DFT results

We ran rev-vdW-DF2 on atomic F on NbSi2(10-12), Si termination, precovered by 16.3 F per nm² (1.53 nm² cell) (remark: this method missed its lab check on clean surfaces; the surface itself rearranges; the layer rearranges into a higher form than its reference, and a lower one may exist; the layer has a lower arrangement that the search missed; may include a further rebuilding of the surface) and found that its adsorption energy ΔE_ads (exothermic negative) is -4.84 eV and its change in adsorption energy relative to the clean surface (positive = weaker binding) is 0.31 eV.
When a Sb atom (in C3H9ClSbSeSi; bonded to Cl and Se, and to O of the surface) of the adsorbed product of the step O-SbCl2* + Se(SiMe3)2 → O-SbCl(Se(SiMe3))* + SiMe3Cl (earlier: SbCl3 binds at O-H and loses Cl as HCl) on α-cristobalite SiO2(101) surface with 4.9 single silanol groups per nm² (coverage 0.61 per nm²) is calculated with PBEsol ΔSCF on r2SCAN+rVV10 geometries (remark: its lab check passed, but had no case like this; its calibration, in a metal, may not carry over; the product may have lower forms; less sure, as electrons probably drifted into a level that the hole pulls down), the Sb 3d5/2 BE (vs. E_vac of the adsorbate-free surface, one-point calibration to experiment) is 535.88 eV.
We ran r2SCAN+rVV10 on Ta(NtBu)(NEt2)3 adsorbed on bare rutile SnO2(110) (coverage 0.58 per nm², intact) (remark: the gap nearly closes, so it's sensitive to the cell and method) and found that its net Bader charge of the adsorbate is 1.09 e, its vacuum energy level shift on adsorption is -2.19 eV and its unsigned net spin moment of the adsorbate by Hirshfeld population analysis is 1.09 μ_B.
We ran r2SCAN+rVV10 on the reaction PH3(g) → PH2* + H* (dissociative adsorption; PH2 goes to the Ga atom and H to the N atom) at two bonded surface atoms (bare Ga and bare N) on clean GaN(11-20) slab (1.14 nm² cell) (remark: this method missed its lab check on barriers) and found that its ΔE‡ relative to the adsorbed reactants is 1.15 eV, its transition-state energy relative to the separated reactants is 0.12 eV and its E_a,rev is 1.78 eV.
When one NO molecule in amorphous SiBCN with 8% H (modelled as Si28B24N54C8H10) is calculated with r2SCAN on r2SCAN+rVV10 geometries (remark: not checked against measurements; the glass is a bond-switching model; the search can miss sites where the gas takes an electron or reacts; for the intact gas, which may also react with the glass; may be too low, as a cell with no path isn't counted; in some cells counted from a lower form of the glass, or what the saddle joins is unconfirmed, or the barrier is only a lower bound for its path, or the top is approximate, as no saddle converged, or a structure isn't fully relaxed, or another electronic state may be lower), the activation energy for diffusion, from the most stable site to the top of the easiest path through the glass (median of 4 cells) is 1.18 eV.
We ran HSE06-D3(BJ) on r2SCAN+rVV10 geometries on a free-standing h-BN monolayer with one N vacancy and one F atom on its surface (the relaxed defect's two sides differ, and one is called the upper, where it lands from above) and found that its calculated band gap at Γ for a periodic sheet of 71 atoms is 4.98 eV.
When an O vacancy with added 2 H near the interface of SiO2 on relaxed Si0.5Ge0.5(001) (0.0 Å into the amorphous SiO2 from interface 1) is calculated with r2SCAN (remark: one site in one model; one charge is only metastable; the passivant doesn't stay bonded at the defect; the same calculation in HSE06 missed its lab check), the energy of the +2/+1 transition level relative to the valence-band edge of Si0.5Ge0.5 is -0.22 eV, the energy of the +2/0 transition level relative to the valence-band edge of Si0.5Ge0.5 is -1.73 eV and the energy of the +1/0 transition level relative to the valence-band edge of Si0.5Ge0.5 is -3.24 eV.
When Mg on In's site next to interstitial H in zinc-blende InP (F-43m) (in its lowest form at each charge) is calculated with DD-r2SCAN, the minimum principal component of the elastic dipole tensor for q = 0 (positive = expansive) is 3.6 eV, the middle principal value of the elastic dipole tensor P_ij at q = 0 (positive = expands the crystal) is 3.6 eV and the elastic dipole tensor, max. principal value (q = 0, > 0 for expansion) is 4.2 eV.
When the ligand transfer F* + SiCl4 → Cl* + SiFCl3, which hands Cl to a top Al atom (originally bonded to 5 F) on (11-20) face of alpha-AlF3 (1.39 nm² cell) is calculated with r2SCAN+rVV10 (remark: not checked against measurements), the ΔE of the deepest bound state found vs. the separated reactants is -1.24 eV and the reaction energy from the deepest bound state found to the separated products is 0.97 eV.
We ran RPBE//r2SCAN+rVV10 on the etch step *TiF + *O + HF(g) + H2O(g) → *TiF-F + *O-H + H2O(g), where F is shared with Ti (HF splitting its H-F bond over TiF and O, with H2O as the proton's relay) on fluorinated anatase TiO2(101) carrying 5.2 on-top (terminal) and 5.2 bridging F per square nanometre (at a site with one Ti that starts bonded to O at 1.86, O at 1.93, O at 1.93, O at 1.96, O at 2.00 and F at 1.98 Å, 1.16 nm² cell) (remark: not checked against measurements; a barrierless path may exist; a higher saddle may lie on the way; the product is barely a minimum; the saddle covers only a later part of the step; the saddle covers only part of the step) and found that its transition-state energy relative to the adsorbed products is 0.05 eV.
When interstitial H (charge -1; 3.5 Å into the amorphous SiO2 from the interface; nearest its centre are H at 0.0 Å, Si at 1.5 Å and O at 2.2 Å) in a stack of nitrided SiO2 on the (11-20) face of 4H-SiC is calculated with PBEsol on HSE06 geometries (remark: atoms' shifts narrowly missed their lab check; one small model of the interface), the initial-state O 1s binding energy shift due to the defect, for a single atom 3.6 Å from the defect centre is -0.67 eV, the initial-state Si 2p binding energy shift due to the defect, for a single atom 3.7 Å from the defect centre is -0.53 eV and the defect-induced initial-state O 1s binding-energy shift averaged over 2 atoms 3.8 Å from the defect center is -0.59 eV.
We ran PBEsol + Landauer transport on the Sn-doped Σ3 (112)[1-10] symmetric tilt grain boundary of fcc Rh (substituting for Rh, 5.65 solute atoms per nm²) (remark: the same calculation in r2SCAN missed its lab check on pure metals' clean boundaries; may not be converged) and found that its additional specific resistance due to the solute is 0.296 fΩ m², its AR is 0.681 fΩ m², its average electron reflection coefficient is 61.0 % and its Landauer conductance divided by cross-sectional area is 0.8959 ×10¹⁵ S/m².
We ran rev-vdW-DF2 on CH3CH2OH(a) → CH2CH2OH(a) + H(a) on the Mo(110) surface with a preadsorbed chlorine density of 8.9 atoms/nm² (1.12 nm² cell) (remark: not checked against measurements; the layer rearranges into a higher form than its reference, and a lower one may exist) and found that its ΔE of reaction with adsorbates at infinite separation is 1.00 eV.
We ran optB88-vdW//rev-vdW-DF2 on the reaction Si3H8* → SiH3SiH2SiH2* + H* on Si-terminated CoSi2(111) precovered with 9.0 Cl per nm² (1.12 nm² cell) (remark: the same calculation in rev-vdW-DF2 missed its lab check on clean surfaces' barriers; the surface itself rearranges; the layer rearranges into a higher form than its reference, and a lower one may exist; may include a further rebuilding of the surface; a lower path may have been missed) and found that its intrinsic activation energy of the surface step, from the adsorbed reactant is 2.11 eV, its activation barrier for the back reaction starting from separately adsorbed products is 1.55 eV and its transition-state energy relative to the gas-phase reactant is 1.59 eV.
When the ligand transfer F* + HCl → Cl* + HF, which hands Cl to the added Ga atom (originally bonded to 6 F) on GaF3(01-12) slab with one more GaF3 unit (2.01 nm² cell) is calculated with rev-vdW-DF2//r2SCAN+rVV10 (remark: not checked against measurements; a surface atom is also pulled from its site), the reaction energy before product desorption, relative to the separated reactants is -1.39 eV.
We ran PBEsol on rescaled r2SCAN geometries on interstitial sulfur (S_i) diffusion in Ru2Al3 (I4/mmm) (remark: not checked against measurements) and found that its activation barrier for 3D migration neglecting zero-point vibrational energy is 2.94 eV and its energy barrier to diffusion in 3D with zero-point vibrational energy from r2SCAN is 2.92 eV.
When the reaction H2* → 2 H* on Ni-terminated δ-Ni2Si(100) (axes b < a < c) precovered with 11.5 H per nm² (1.05 nm² cell) is calculated with harmonic transition-state theory on r2SCAN+rVV10//rev-vdW-DF2 (remark: the same calculation in rev-vdW-DF2 missed its lab check on clean surfaces' barriers), the base-10 logarithm of the forward reaction rate constant in s⁻¹ at 200 °C is 8.2, the base-10 logarithm of the forward reaction rate constant in s⁻¹ at 300 °C is 9.1, the base-10 logarithm of the forward reaction rate constant in s⁻¹ at 400 °C is 9.7, the lg(k_rev/s⁻¹) at 300 °C, site-normalised, unit coverages is 13.0 and the log10 of the probability of reaction per impinging gas molecule at 300 °C, provided the layer does not block it is -2.5.
When an O atom (bonded to 1 In and 4 Zn; to 1 In and 3 Zn without the defect; 3.00 Å from the defect) at interstitial H (charge -1; as H on metal; nearest metals Zn at 1.8 Å, Ga at 1.8 Å, Zn at 2.2 Å, Zn at 2.5 Å and Zn at 2.7 Å) in amorphous multicomponent oxide with In, Ga and Zn cations in a mole ratio of 1:1:4 is calculated with r2SCAN (remark: such values missed their lab check; a learned potential made the glass; usually not the lowest form at this charge), the ¹⁷O quadrupolar coupling constant C_Q is -2.89 MHz and the quadrupolar asymmetry parameter η_Q is 0.41.
We ran PBEsol on a single Pb adatom on the Ru(10-10) surface and found that its shortest distance to an Ru atom at the most stable adsorption site is 2.82 angstrom, its height above the topmost atom of the clean surface at the most stable adsorption site is 1.85 angstrom, its Bader charge at the lowest-energy site is 0.31 e and its Hirshfeld spin moment (absolute value) of the adsorbed atom at its global-minimum adsorption site is 0.00 μ_B.
When the decomposition of surface-bound AlH2Br to surface-bound AlH2 and bromine adatom on W(110) is calculated with rev-vdW-DF2, the Al-Br bond length in the transition state (breaking bond) is 2.99 angstrom, the abs(ν_imag) at the TS, rigid slab is 100 cm⁻¹, the q_Bader(ads) at the TS is -0.42 e and the zero-point energy correction to the forward activation energy is -0.06 eV.
We ran HISS on an O vacancy with 2 La in place of 2 Hf beside it near the interface of orthorhombic HfO2(100) on amorphous SiO2 (0.3 Å into the orthorhombic HfO2 from interface 1) (remark: one site in one model; the same calculation in HSE06 missed its lab check) and found that its ε(0/-2) − E_VBM (orthorhombic HfO2) is 5.60 eV.
When a defect pair of substitutional magnesium on the aluminum site and substitutional fluorine on the oxygen site in alpha-aluminium oxide (R-3c) (charge -1, spin 1/2, about C1 symmetry, nucleus: O with 4 Al at 1.85 to 1.98 Å, 1.87 Å from the atom with the most spin) is calculated with PBEsol on HSE06 geometries (remark: this charge is never the stable one), the isotropic part of the ¹⁷O hyperfine tensor is -100 MHz, the anisotropic part b of the ¹⁷O hyperfine interaction (A∥ = a_iso + 2b) is -4.23 MHz, the ¹⁷O quadrupole coupling constant is 2.13 MHz and the spin-up minus spin-down electron count in the atom's Voronoi cell is 0.055 electrons.
When substitutional osmium on the aluminum site in rhodium aluminide (Pm-3m) is calculated with RPBE on r2SCAN geometries (remark: not checked against measurements), the heat of solution of osmium (references: bulk Os and bulk Al) is 4.31 eV.
When ordered Zr-for-Ti substitution (1 per 8 Ti sites) in titanium(III) nitride (Fm-3m) (neutral Ti7ZrN8 cell of symmetry Fm-3m, in tension along [100], other stresses relaxed) is calculated with r2SCAN, the lateral strain normal to both the tensile axis and [010] at 15% elongation is -2.1 %, the lateral strain normal to both the tensile axis and [010] at 17.5% elongation is -2.5 % and the lateral strain normal to both the tensile axis and [010] at 20% elongation is -2.7 %.